ωB97M-V on a saddle from the learned potential OrbMol-v2 predicts that the gas-phase ligand exchange Ru(Me-amd)2(CO)2 + AlH3 → RuH(Me-amd)(CO)2 + AlH2(Me-amd) (Me-amd: N,N'-dimethylacetamidinate) (remark: not checked against measurements; DFT didn't confirm this saddle) has a saddle-point electronic energy relative to the reactant asymptote on the singlet PES (step 2 of 2) of -212.7 kJ mol⁻¹.
PW6B95-D3(BJ) on a saddle from the learned potential OrbMol-v2 gives the gas-phase ligand exchange RuOF4 + BH3 → RuH(O)F3 + BH2F (remark: not checked against measurements; DFT didn't confirm this saddle) an electronic energy change from the separated reactants to the transition structure on the singlet potential energy surface of -23.8 kJ mol⁻¹.
r²SCAN-D4 on a saddle from the learned potential OrbMol-v2 gives the gas-phase oxidative addition Ru(C2H5)Cp(CO) + H2 → RuH2(C2H5)Cp(CO) (remark: not checked against measurements; DFT didn't confirm this saddle) a saddle-point electronic energy relative to the reactant asymptote on the singlet PES (step 2 of 2) of -57.7 kJ mol⁻¹.
r²SCAN-D4 on a saddle from the learned potential OrbMol-v2 gives the vapor-phase oxidative addition (OA) step RhCl(CO) + Si₂H₆ → Rh(SiH₃)₂Cl(CO) (remark: not checked against measurements; DFT didn't confirm this saddle) a transition-state electronic energy relative to the separated reactants (triplet path, step 2 of 2) of -72.0 kJ/mol.
PBE0-D3(BJ) on a saddle from the learned potential OrbMol-v2 predicts that the vapor-phase ligand metathesis of RhH(CO)₄ with Al(CH₃)₃ giving Rh(CH₃)(CO)₄ and AlH(CH₃)₂ (remark: not checked against measurements; DFT didn't confirm this saddle) has an electronic energy change from the separated reactants to the transition structure on the singlet potential energy surface of 165.8 kJ mol⁻¹.
PW6B95-D3(BJ) on a saddle from the learned potential OrbMol-v2 predicts that the vapor-phase conversion of PtF₆ and SiH₃ into PtF₅ and SiH₃F by an abstraction mechanism (remark: not checked against measurements; DFT didn't confirm this saddle; strong spin-orbit coupling is left out) has an E_elec(TS) − E_elec(separated reactants) on the doublet surface of -464.7 kJ mol⁻¹.
ωB97M-V on a saddle from the learned potential OrbMol-v2 predicts that the addition channel of the gas-phase MoO₂Cl₂ + CH₄ reaction leading to Mo(CH₃O)(OH)Cl₂ (remark: not checked against measurements; DFT didn't confirm this saddle) has an electronic energy change from the separated reactants to the transition structure on the singlet potential energy surface of 326.5 kJ mol⁻¹.
PW6B95-D3(BJ) on a saddle from the learned potential OrbMol-v2 gives the gas-phase oxidative addition IrCp(CO) + HI → IrHCpI(CO) (remark: not checked against measurements; DFT didn't confirm this saddle; strong spin-orbit coupling is left out) a transition-state electronic energy relative to the separated reactants (triplet path) of -5.8 kJ/mol.
ωB97M-V on a saddle from the learned potential OrbMol-v2 predicts that the insertion CrO₂Cl₂(g) + SiH₂(g) → CrO₂(SiH₂Cl)Cl(g) (remark: not checked against measurements; DFT didn't confirm this saddle) has a saddle-point electronic energy relative to the reactant asymptote on the singlet PES (step 1 of 2) of -84.0 kJ mol⁻¹ and a saddle-point electronic energy relative to the reactant asymptote on the singlet PES (step 2 of 2) of -244.4 kJ mol⁻¹.
PBE0-D3(BJ) on a saddle from the learned potential OrbMol-v2 gives the gas-phase oxygen atom transfer reaction RuOF₄ + CO → RuF₄ + CO₂ (remark: not checked against measurements; DFT didn't confirm this saddle) an electronic energy change from the separated reactants to the transition structure on the singlet potential energy surface of 100.4 kJ mol⁻¹ and a transition-state electronic energy relative to the separated reactants (quintet path) of 148.3 kJ/mol.
PBE0-D3(BJ) on a saddle from the learned potential OrbMol-v2 predicts that the gas-phase oxidative addition TaHCp2 + H2 → TaH3Cp2 (remark: not checked against measurements; DFT didn't confirm this saddle; strong spin-orbit coupling is left out) has a transition-state electronic energy relative to the separated reactants (triplet path) of 254.4 kJ/mol.
r²SCAN-D4 on a saddle from the learned potential OrbMol-v2 predicts that the vapor-phase ligand metathesis of MoO₂I₂ with BH₃ giving MoH(O)₂I and BH₂I (remark: not checked against measurements; DFT didn't confirm this saddle) has a saddle-point electronic energy relative to the reactant asymptote on the singlet PES (step 2 of 2) of -25.6 kJ mol⁻¹.